DFT results

At the r2SCAN+rVV10 level, the neutral O interstitial in ScRhNi2B (P4/mmm, no. 123) (30-site supercell, all Δμ = 0 relative to the elemental phases) (remark: doubtful: it includes the strain energy of another functional's geometry) shows a defect formation enthalpy ΔHf of -3.16 eV.